Simulation summary

Calculations on an ordered monolayer of the phosphonic acid C18H39O3P (R-PO(OH)2 → RPO3* + H2, R = octadecyl) on pristine Cu(100) (surface density 3.94 molecules per nm², 1 in each cell) with optB88-vdW on rev-vdW-DF2 geometries (remark: not checked against measurements) yield a reaction energy per molecule relative to the uncoated surface and gas-phase molecules (negative = favorable) of -3.44 eV.

Calculations on an ordered monolayer of the phosphonic acid C11H25O3P (R-PO(OH)2 → RPO3H* + H*, R = undecyl, H* on a surface anion) on clean (111) facet of Cu₂O (surface density 3.23 molecules per nm², 1 in each cell) with rev-vdW-DF2 (remark: not checked against measurements; a non-stoichiometric surface may be more stable; includes a rearrangement of the surface) yield a reaction energy per molecule relative to the uncoated surface and gas-phase molecules (negative = favorable) of -2.98 eV and an areal reaction energy ΔE/A (uncoated surface and gas as reference, ΔE < 0 favorable) of -9.6 eV/nm².

With rev-vdW-DF2, we obtain for an ordered monolayer of the silanetriol C18H40O3Si (O-H* + R-Si(OH)3 → O-Si(OH)2R* + H2O, R = octadecyl) on 4H-SiC(0001), with one OH on each top Si atom (surface density 3.49 molecules per nm², 2 in each cell) (remark: not checked against measurements; on the hexagonally stacked one of this polytype's two terraces; the silanes aren't cross-linked; a proton has passed between the heads, so the equation gives their average form) a reaction energy per molecule relative to the uncoated surface and gas-phase molecules (negative = favorable) of -1.86 eV and an areal reaction energy ΔE/A (uncoated surface and gas as reference, ΔE < 0 favorable) of -6.5 eV/nm².

With BEEF-vdW on rev-vdW-DF2 geometries, we obtain for an ordered monolayer of the carboxylic acid C13H26O2 (R-COOH → RCOO* + ½ H2, R = dodecyl) on bare Mo(110) (3.58 molecules per nm², 1 per cell) (remark: not checked against measurements; a carboxylate has bent over, and binds through its carbon too) a reaction energy per molecule relative to the uncoated surface and gas-phase molecules (negative = favorable) of -2.58 eV.

Calculations on an ordered monolayer of the carboxylic acid C13H10O2 (R-COOH → RCOO* + H*, R = biphenyl-4-yl, H* on a surface anion) on clean (1̄11) surface of monoclinic HfO₂ (surface density 2.29 molecules per nm², 1 in each cell) with BEEF-vdW on rev-vdW-DF2 geometries (remark: not checked against measurements) yield a reaction energy per molecule relative to the uncoated surface and gas-phase molecules (negative = favorable) of -2.60 eV.

Calculations on an ordered monolayer of the phosphonic acid C4H11O3P (R-PO(OH)2 → RPO3H* + ½ H2, R = butyl) on pristine Ru(0001) (surface density 4.54 molecules per nm², 2 in each cell) with rev-vdW-DF2 (remark: not checked against measurements) yield a reaction energy per molecule relative to the uncoated surface and gas-phase molecules (negative = favorable) of -2.35 eV, an areal reaction energy ΔE/A (uncoated surface and gas as reference, ΔE < 0 favorable) of -10.7 eV/nm² and a bare-surface work function Φ0 of 5.34 eV.

Calculations on an ordered monolayer of the thiol C18H38S (R-SH → RS* + ½ H2, R = octadecyl) on pristine Au(111) (surface density 3.92 molecules per nm², 2 in each cell) with BEEF-vdW on rev-vdW-DF2 geometries (remark: not checked against measurements; without the metal adatoms that real thiolates bind; without the herringbone reconstruction) yield a reaction energy per molecule relative to the uncoated surface and gas-phase molecules (negative = favorable) of -1.15 eV.

Calculations on an ordered monolayer of the phosphonic acid C12H11O3P (R-PO(OH)2 → RPO3H* + ½ H2, R = biphenyl-4-yl) on pristine W(110) (surface density 4.04 molecules per nm², 2 in each cell) with optB88-vdW on rev-vdW-DF2 geometries (remark: not checked against measurements) yield a reaction energy per molecule relative to the uncoated surface and gas-phase molecules (negative = favorable) of -3.67 eV.

With BEEF-vdW on rev-vdW-DF2 geometries, we obtain for an ordered monolayer of the phosphonic acid C12H27O3P (R-PO(OH)2 → RPO3H* + H*, R = dodecyl, H* on a surface anion) on bare rutile TiO2(110) (2.61 molecules per nm², 1 per cell) (remark: not checked against measurements; sensitive to the slab's thickness) a reaction energy per molecule relative to the uncoated surface and gas-phase molecules (negative = favorable) of -2.69 eV.

Calculations on an ordered monolayer of the thiol C11H24OS (R-SH → RS* + H*, R = 11-hydroxyundecyl, H* on a surface anion) on clean (0001) facet of α-phase Al₂O₃ (surface density 5.11 molecules per nm², 1 in each cell) with optB88-vdW on rev-vdW-DF2 geometries (remark: not checked against measurements) yield a reaction energy per molecule relative to the uncoated surface and gas-phase molecules (negative = favorable) of -2.80 eV.

Calculations on an ordered monolayer of the silanetriol C4H12O3Si (O-H* + R-Si(OH)3 → O-Si(OH)2R* + H2O, R = butyl) on α-quartz SiO₂(0001) surface with a geminal silanol density of 9.7 nm⁻² (surface density 3.25 molecules per nm², 2 in each cell) with optB88-vdW on rev-vdW-DF2 geometries (remark: not checked against measurements; the silanes aren't cross-linked; includes a rearrangement of the surface) yield a reaction energy per molecule relative to the uncoated surface and gas-phase molecules (negative = favorable) of -0.90 eV.

With r²SCAN+rVV10 on rev-vdW-DF2 geometries, we obtain for an ordered monolayer of the thiol C12H23F3S (R-SH → RS* + ½ H2, R = 12,12,12-trifluorododecyl) on pristine Co(0001) (surface density 3.81 molecules per nm², 1 in each cell) (remark: not checked against measurements) a reaction energy per molecule relative to the uncoated surface and gas-phase molecules (negative = favorable) of -2.64 eV and a bare-surface work function Φ0 of 5.12 eV.

Calculations on an ordered monolayer of the phosphonic acid C2H7O3P (R-PO(OH)2 → RPO3H* + ½ H2, R = ethyl) on bare TiN(100) (3.74 molecules per nm², 1 per cell) with rev-vdW-DF2 (remark: not checked against measurements) yield a reaction energy per molecule relative to the uncoated surface and gas-phase molecules (negative = favorable) of -3.15 eV, an areal reaction energy ΔE/A (uncoated surface and gas as reference, ΔE < 0 favorable) of -11.8 eV/nm² and a bare-surface work function Φ0 of 3.20 eV.